Simulation summary

- (0001) surface of α-Al2O3, hydroxylated with 15.3 bridging OH per nm², reaction O-TiCl3* + H2O → O-TiCl2(OH)* + HCl (co-reactant's ligand exchange; following O-H* + TiCl4 → O-TiCl3* + HCl; the grafted Ti is bonded to one O and two OH of the surface), 1.37 nm² cell: transition-state theory on r2SCAN+rVV10 (remark: this method missed its lab check on barriers; the products lie above the transition state) log10 k for the surface reaction of the adsorbed reactant (k in s⁻¹, 300 °C) 4.6, log10 k for the surface reaction of the adsorbed reactant (k in s⁻¹, 400 °C) 5.7
- 4H-silicon carbide, vanadium-for-Si substitution complexed with a Sc-for-Si substitution, 4H polytype, charge -1, spin 1/2, on the quasi-cubic site of Si and the quasi-cubic site of Si, about C1 symmetry, nucleus: Sc with 4 C at 2.10 to 2.14 Å, part of the defect, 3.09 Å from the atom with the most spin: PBEsol on HSE06 geometries (remark: not checked against measurements) scandium-45 quadrupole coupling constant (QCC) -7.19 MHz
- pristine GaAs(110), surface Ga atom (bonded to 2 As, and to O of the adsorbate; 0.5 Å below the adsorbate-free surface's top heavy atom) beside reacted H2O2 (split into H2O (on Ga) and O (on As and Ga)), coverage 0.74 per nm²: r2SCAN ΔSCF on r2SCAN+rVV10 geometries (remark: its lab check passed, but had no case like this; its calibration, in a metal, may not carry over; other products may be lower) EB(Ga 2p3/2) (adsorbate-free surface E_vac = 0, calibrated to one experimental line) 1122.31 eV
- InGaZnO4 with an amorphous structure, reaction Ga-O + CH3OH → Ga-OCH3 + H-O of one molecule with one Ga-O bond, at one 1.84 Å bond picked for a low product, with the attacked Ga bonded to 4 O, and the leaving O to 2 Ga and 1 Zn at angles of 111° and 123° to the bond: transition-state theory on r2SCAN+rVV10 (remark: not checked against measurements; a learned potential made the glass; other bonds change too; the search is unsure in glasses with a metal; includes the molecule's move from another atom, where it may react more easily; rough, as the saddle's unstable mode wasn't resolved; no tunnelling or back reaction) base-10 logarithm of the unimolecular rate constant in s⁻¹ for reaction of the pre-reactive complex at 400 °C 7.7, base-10 logarithm of the unimolecular rate constant in s⁻¹ for reaction of the pre-reactive complex at 900 °C 10.0
- cubic GaSb (gallium antimonide) [F-43m, #216], in shear on (001) along [110], other stresses relaxed: HSE06 on r2SCAN geometries (remark: on a coarse k-mesh that may miss the band edges) energy gap Eg at the strain of maximum r2SCAN stress 0.00 eV
- a single Au adatom at a B step (with a triangular microfacet) of Pd(111): PBEsol (remark: the same calculation in r2SCAN+rVV10 missed its lab check on barriers; the program warned about an electronic state) hopping activation energy on the upper side of the step, on the terrace 0.121 eV, migration barrier along the step bottom, by hopping 0.517 eV, activation energy for hopping down over the step edge, starting at the upper edge 0.523 eV, additional step-edge barrier for hopping down, taken as descent saddle energy minus terrace saddle energy 0.359 eV, energy barrier for an adatom at the upper step edge to descend by exchange with a step-edge atom 0.432 eV, excess energy of the exchange-descent transition state over the terrace-diffusion transition state 0.268 eV
- cubic C (carbon) [Fd-3m, #227], Se on a lattice site, net spin 0 μB at charge 0 and 1 μB at charge -1, in a metastable form at charge 0: r2SCAN (remark: one charge would lose its carrier to a band; such energies were too low in their lab check) vertical optical transition energy for electron ionization at q = -1 0.07 eV, vertical transition energy for radiative hole capture, initial charge state -1 4.29 eV
- Zn on Al's site near the interface of amorphous Al2O3 on amorphous InGa3Zn2O8, 0.2 Å into the amorphous Al2O3 from interface 2, at a site bonded to 4 O: TASK (remark: one site in one model; one charge is only metastable; the glass itself may hold the carrier; involves a charge at which the stack's own anions bond to each other; the same calculation in HSE06 missed its lab check) thermodynamic transition level ε(+1/0) relative to the valence band maximum of amorphous InGa3Zn2O8 0.12 eV
- monoclinic HfO2 [P21/c], Nb on Hf's site next to Si on Hf's site, in its lowest form at each charge: DD-r2SCAN (remark: the supercell may bias an open shell's anisotropy; not checked against measurements) gradient of formation energy against tensile biaxial strain, (001) plane, charge -1, p-type limit (EF at VBM) 223 meV/%, linear coefficient of E_f(ε) for uniaxial stress in the [100] direction, ε > 0 in tension, charge state -1, εF at the VBM -17 meV/%
- the gas-phase ligand exchange WH3(O)F + AlH3 → WH4(O) + AlH2F: ωB97X-D3(BJ) ΔS_rxn at 298 K and 1 bar 17.5 J/(mol K), reaction zero-point energy change ΔE_ZPE 0.3 kJ/mol
- polar Pca2₁ HfO2 with cation-site fractions of 6.25% Sc and 3.12% Mo, stress-free, one quasi-random Hf29Sc2MoO64 cell, uniform polarization reversal with the polar and spacer layers swapping roles: r2SCAN+rVV10 (remark: this method missed its lab check; another path to the same state is lower; real films switch at far lower fields) Ec (intrinsic, max. path slope, forward) 14.3 MV/cm, intrinsic coercive field from the maximum slope of the switching path, backward 14.7 MV/cm
- pyridine on clean Cu(110), coverage 0.93 per nm², intact: vdW-DF2 (remark: the same calculation in r2SCAN+rVV10 missed its lab check) Ead (negative values indicate attraction to the surface) -0.88 eV
- a bilayer of SnSSe (Se-Sn-S from the bottom) on GaSe in AbbA CbA stacking, sites lettered from the bottom, anions in capitals, strained to a common lattice: rev-vdW-DF2 (remark: not checked against measurements; sensitive to the choice of valence shells) relative stacking energy (AbbA BaC set to zero) -4.16 meV per unit cell, vertical separation between the closest atomic planes of neighboring layers 3.114 angstrom
- reaction Ti(N(CH3)2)(NH3)(Cp)* → Ti(N(CH3)2)(Cp)* + NH3* on N/Ti-terminated TiN(100): r2SCAN+rVV10//rev-vdW-DF2 (remark: the same calculation in rev-vdW-DF2 missed its lab check) reaction barrier measured from the adsorbed reactant 0.00 eV
- amorphous InGaO_x (In/Ga = 2/1), O atom (bonded to 3 In and 1 Ga at 1.85 to 2.38 Å), defect-free, quenched sample 7: r2SCAN with semicore states (remark: such values missed their lab check; a learned potential made the glass) C_Q (e²qQ/h) of ¹⁷O 3.17 MHz
- quartz (silica) [P3_221, #154], Sn-for-Si substitution complexed with a Ge-for-Si substitution, net spin 0 μB at charge 0 and 1 μB at charge -1: r2SCAN (remark: the same atoms are lower as another defect; one vibration describes it poorly; such barriers missed their lab check, and real ones can be far lower) classical electron-capture energy barrier from the crossing of the configuration-coordinate curves, initial charge 0 0.01 eV, electron capture barrier from Marcus theory (initial charge state 0) 0.00 eV, classical hole-capture energy barrier from the crossing of the configuration-coordinate curves, initial charge -1 2.35 eV, hole capture barrier from Marcus theory (initial charge state -1) 1.69 eV
- activated complex of the insertion HfF4(g) + SiHCl(g) → Hf(SiHClF)F3(g), singlet path, step 2 of 2: ωB97X-D3(BJ) abs(ν_imag) 85 1/cm, total Hirshfeld charge of the reactant 1 fragment -0.07 e
- Si3N4 on the polar planes of Al0.25Ga0.75N, N atom (bonded to 1 Si at 1.78 Å, 1 Al at 1.92 Å and 2 Ga at 1.99 to 2.07 Å; 0.0 Å from the defect's centre; 0.6 Å into the Al0.25Ga0.75N from the interface at the N face (000-1) of Al0.25Ga0.75N) at an N dangling bond (backed by two Ga and one Al) (charge +1; 0.6 Å into the Al0.25Ga0.75N from the interface at the N face (000-1) of Al0.25Ga0.75N) in a stack: HSE06 ΔSCF (remark: atoms' shifts narrowly missed their lab check; one small model of the interface; the defect has rebonded away from its first site) N 1s core-level shift (CLS) from the mean binding energy inside the Al0.25Ga0.75N in the absence of the defect 1.06 eV
- gas-phase protonolysis TS for SiH2I2 + (CH3)2NNH2 → SiH2INHN(CH3)2 + HI, singlet path: ωB97X-D3(BJ) abs(ν_imag) 676 1/cm, total Hirshfeld charge of the reactant 1 fragment -0.17 e
- AlN(0001) with three OH and one H2O per four outermost Al atoms, one on each, Cl atom (no bond to the surface; accepting 3 H bonds from O) of reacted HCl (split into Cl (with no bond to the surface) and H (on O)), coverage 1.00 per nm²: r2SCAN+rVV10 (remark: the slab has an unscreened polarization field; the surface is metastable, as it has a lower form; other products may be lower) length of the shortest hydrogen bond accepted from O (H to acceptor) 1.83 angstrom, vertical distance above the highest heavy atom of the adsorbate-free surface 2.1 angstrom
- hexagonal Ti (titanium) [P6_3/mmc, #194], Li on a lattice site: optB86b-vdW on r2SCAN geometries (remark: not checked against measurements) solution energy of Li relative to bulk Li 0.92 eV
- amorphous In-Ga-Zn-O (In:Ga:Zn = 5:1:3), O atom (bonded to 3 In and 1 Zn; 3.61 Å from the defect) at an O vacancy (charge +2; the missing O was bonded to 2 In and 2 Zn; nearest metals In at 2.3 Å, In at 2.5 Å, Zn at 2.5 Å, Zn at 2.7 Å and Zn at 2.8 Å): r2SCAN (remark: not checked against measurements; a learned potential made the glass; includes a lasting rearrangement of the glass; without the cell's charged background, about 0.2 eV higher per unit of positive charge; with the core hole its sign may differ) O 1s binding energy shift without final-state effects, relative to the O average in the defect-free film 0.27 eV, O 1s BE shift (initial state only, same atom, defective minus pristine) 0.20 eV
- defect complex of an oxygen vacancy and an added nitrogen atom near the a-HfO2/a-SiO2 heterointerface, 0.3 Å into the amorphous HfO2 from interface 1: TASK (remark: one site in one model; a metastable level in HSE06; the glass itself may hold the carrier; the same calculation in HSE06 missed its lab check) thermodynamic transition level ε(+1/0) relative to the valence band maximum of amorphous HfO2 0.89 eV, thermodynamic transition level ε(0/-1) relative to the valence band maximum of amorphous HfO2 0.88 eV
- HfZrO4 (HZO) [Pc, #7], Ti-for-Hf substitution complexed with an Al-for-Zr substitution, polar orthorhombic phase, Hf and Zr in alternate (001) planes, charge 0, spin 1/2, about C1 symmetry, nucleus: O with 1 Al at 1.98 Å, 1 Zr at 2.03 Å and 1 Hf at 2.14 Å, 2.47 Å from the atom with the most spin: DD-PBE0 on HSE06 geometries (remark: a lower, rearranged state exists) ¹⁷O hyperfine coupling (Axx + Ayy + Azz)/3 -16.7 MHz, anisotropic part b of the ¹⁷O hyperfine interaction (A∥ = a_iso + 2b) -17.0 MHz, ¹⁷O quadrupole coupling constant -1.32 MHz, integrated spin magnetization in the atom's Voronoi volume 0.100 electrons
- amorphous In-Ga-Zn-O (In:Ga:Zn = 1:4:1), O atom (bonded to 3 Ga and 1 Zn; 3.92 Å from the defect) at an O vacancy holding one H (charge -1; as H on metal; the missing O was bonded to 3 Ga and 1 Zn; nearest metals Ga at 1.5 Å, Ga at 1.8 Å, Zn at 2.2 Å, Ga at 2.4 Å and Zn at 3.4 Å): r2SCAN (remark: not checked against measurements; a learned potential made the glass; it may ionize in a larger cell; metals trap two of the electrons, and in HSE06 such forms are almost never as stable as charge +1; without the cell's charged background, about 0.2 eV higher per unit of positive charge; with the core hole its sign may differ) O 1s binding energy shift without final-state effects, relative to the O average in the defect-free film 0.03 eV, O 1s BE shift (initial state only, same atom, defective minus pristine) -0.28 eV
- substitutional Sc on one Si site 0.4 Å below the Si-terminated NbSi2(10-12) surface: BEEF-vdW on rescaled rev-vdW-DF2 geometries (remark: the same calculation in rev-vdW-DF2 missed its lab check on pure metals) reaction energy ΔE for host + Sc(s) → Sc-substituted host + Si(s) 0.12 eV, segregation energy ΔE_seg referenced to a like site 4.1 Å beneath the surface (negative values favour this site) -1.17 eV
- elementary step Rh(acac)(CO)2* → Rh(CH3C(O)CHC(CH2)O)(CO)2* + H* on CO-precovered Rh(111) (7.6 CO/nm²), 1.57 nm² cell, acac: acetylacetonate: RPBE//rev-vdW-DF2 (remark: the barrier may be far too high, as the path may not begin at the reactant's lowest pose; the reactant is unbound in this method, so this means little) reaction barrier measured from the adsorbed reactant 2.41 eV
- cubic scandia, N-for-O substitution complexed with an Al-for-Sc substitution, in its lowest form at each charge: DD-r2SCAN (remark: the pair may not be bound; not checked against measurements) acceptor level (0/-) above Ev 3.13 eV, pressure derivative of the (0/-1) level position above the valence-band maximum 7 meV/GPa, ∂(E_CBM − ε(0/-1))/∂P 1 meV/GPa
- gaseous In(tBu)2, name: bis(tert-butyl)indium: binary-encounter-Bethe (BEB) theory on Hartree-Fock orbitals with an ωB97M-V threshold (remark: this method missed its lab check) peak electron-impact TICS 26.1 Å²
- amorphous In-Ga-Zn-O (In:Ga:Zn = 2:1:3), Zn atom (bonded to 5 O; 2.41 Å from the defect) at interstitial H (charge -1; as a hydroxyl; nearest metals Zn at 2.3 Å, Zn at 2.4 Å, Ga at 2.7 Å, Zn at 2.9 Å and Ga at 3.0 Å): HSE06 on r2SCAN geometries (remark: such values missed their lab check; a learned potential made the glass; it may ionize in a larger cell; metals trap two of the electrons, and in HSE06 such forms are almost never as stable as charge +1) C_Q (e²qQ/h) of ⁶⁷Zn 24.0 MHz
- 4H-SiC (P63mc) at a substitutional Se doping level of 7.6×10²⁰/cm³ (1.56% of C lattice sites), periodic array of neutral dopants, site beside 4 Si (hexagonal), at the undoped r2SCAN lattice, site symmetry m, no spin-orbit coupling: r2SCAN (remark: not checked against measurements; another form is close in energy, and other methods may prefer it) computed mean height above the valence band edge of the impurity band in the forbidden gap 2.03 eV, computed lowest energy of the dopant-induced band in the gap, referenced to the top of the valence band 1.69 eV, computed E_max(in-gap impurity band) − Ev 2.17 eV, filling factor of the impurity band within the energy gap 100 %, in-gap IB weight on Se 3 %, weight on the first coordination shell of Se of the impurity band (IB) within the bandgap 25 %
- hydrogen interstitial (H_i) in a-In-Ga-Sn-O with In:Ga:Sn = 4:1:1, mean over samples: DD-PBE0 (remark: a learned potential made the glass; the activation energy is too high, to judge by measurements on In-Ga-Zn oxides) activation energy for long-range migration out of the deepest trap site, charge +1 1.43 eV